{"compound": "InGaZnO4", "space_group": "P2/m", "system": "Pt on Ga's site, with its cations ordered, net spin 1 μB at charge 0 and 0 μB at charge -1", "method": "HISS", "mass-weighted displacement ΔQ between the charge states (0/-1) [amu^½ Å]": 3.64, "largest displacement of an atom between the charge states (0/-1) [Å]": 0.37}
{"compound": "alpha-quartz silicon(IV) oxide", "space_group": "P3221", "system": "H in an interstitial position (H_i), charge -1, C1 symmetry, local vibrational mode: the highest of 3, mainly a stretch of Si-H", "method": "HSE06 at r²SCAN's lattice", "harmonic wavenumber [cm-1]": 2055}